Calculated properties

## ordered In0.5Ga0.25Al0.25Te [#121]
hybrid DFT (HSE06) results
unit-cell parameter a: 8.538 Å
cell parameter along the c axis: 6.772 Å
density: 5.629 g cm⁻³
mean nearest-neighbour distance: 2.827 Å
minimum distance between any two atoms: 2.639 Å

## ordered In1.5Al0.5NP [#8]
MACE-MPA-0 (machine-learned potential) results
average volume per atom: 19 A^3/atom

## NiN2S2 [#12], neutral N vacancy defect, 35-atom cell
hybrid DFT (HSE06) results
remark: doubtful
calculated largest eigenvalue gap in the neighborhood of the Fermi level: 0.506 eV
net spin magnetization integrated over the cell: 0.000 μ_B
highest spin magnetic moment among all atomic sites: 0.001 μ_B

## La2Ir4GeSi3 [P-4m2], neutral Ir interstitial, 30-atom cell
DFT (r2SCAN) results
maximum atomic displacement in the host lattice: 0.949 Å

## Hg5CdTe6 [#1], Zn substitutional on Hg (site 3 of 5), 1 in 10
WC results
remark: doubtful: it includes the strain energy of another functional's geometry
substitution energy: -0.2 eV

## MgLaCu2 [P63/mmc], (10-10) surface, 4.0 Å film
HSE03 results
remark: doubtful: it includes the strain energy of another functional's geometry
surface energy γ: 1.2 J m-2

## Sr6SiSn2 [P-62m]
DFT (LDA) results
remark: doubtful: it includes the strain energy of another functional's geometry
enthalpy of formation: -0.6 eV/atom

## Pt2Sn3 [P63/mmc], Ru substituting for Sn (10-fold site), 16.7% Ru
DFT (r2SCAN) results
D(E) averaged from about 0.4 eV below to about 0.4 eV above E_F: 0.574 states/eV per atom

## ordered Mg0.8Cd0.2Te [#160], (11-20) slab, 6.8 Å film
hybrid DFT (HSE06) results
mean nearest-neighbour distance: 2.747 Å
slab thickness d between the centres of the outermost atoms: 5.020 Å
minimum distance between any two atoms: 2.720 Å

## tetragonal silicon disulfide [#122], Ni substitutional on Si, 1 in 8
TASK results
calculated largest eigenvalue gap in the neighborhood of the Fermi level: 2.902 eV
calculated energy of the lowest unoccupied state relative to the highest occupied state: 0.392 eV

## Y5Ge3 [#193], Ga substitutional on Ge, 1 in 12
DFT (PBEsol) results
substitution energy: 0.9 eV

## AgNi3La2Si4 [#115], neutral Ag antisite on the La site, 30-atom cell, from the pure elements
DFT (r2SCAN) results
energy of formation: 4.2 eV

## Ga6Al2NP7 [Pm], neutral Ga vacancy (site 6 of 6), 32-atom cell
DFT (r2SCAN) results
maximum atomic displacement in the host lattice: 0.333 Å

## Sc8Te [#189]
PET-OMat-S (machine-learned potential) results
enthalpy of formation: -0.3 eV/atom

## Au5Hf [#12], (100) slab, 17.6 Å film
MACE-MPA-0 (machine-learned potential) results
surface energy γ: 0.9 J m-2

## ordered In1.5Al1.5BN4 [#35], neutral N vacancy defect (site 4 of 4), 32-atom cell
OFR2 results
net spin magnetization integrated over the cell: 1 μ_B
highest spin magnetic moment among all atomic sites: 0.107 μ_B

## monoclinic hafnium molybdate [#15], Bi substitutional on Hf, 1 in 4
DFT (r2SCAN) results
unit-cell parameter a: 11.52 Å
lattice parameter b: 7.966 Å
cell parameter along the c axis: 7.517 Å
avg. dopant–NN distance (8 neighbors): 2.310 Å
relative change in mean atomic volume: 2.445 %

## AlInTe3 [#160], Sn substitutional on Al, 1 in 7
DFT (LDA) results
D(E) averaged from about 0.4 eV below to about 0.4 eV above E_F: 0.321 states/eV per atom

## titanium disilicide (TiSi2) [#11]
rSCAN results
D(E) averaged from about 0.4 eV below to about 0.4 eV above E_F: 0.266 states/eV per atom

## AgPt6Zr [#123]
DFT (PBEsol) results
enthalpy of formation: -0.5 eV/atom

## SnZn4Sc3Si [#174]
MS2 results
calculated band gap: 0.0 eV

## MoTiSe4 [#8], 2D form, 4 layers
r2SCAN+D3(BJ) results
mean nearest-neighbour distance: 2.528 Å
out-of-plane distance between the outermost atoms: 22.30 Å
average interlayer spacing: 6.326 Å

## Ta2O5 [Cmmm], Na substituting for Ta, 1 in 8
DFT (r2SCAN) results
substitution energy: 12.6 eV

## paramontroseite vanadium dioxide, Rh substitutional on vanadium, 1 in 8
SOGGA results
D(E) averaged from about 0.4 eV below to about 0.4 eV above E_F: 0.484 states/eV per atom
spin polarization P close to the Fermi level: 69.76 %
net spin magnetization integrated over the cell: 5.949 μ_B
highest spin magnetic moment among all atomic sites: 1.117 μ_B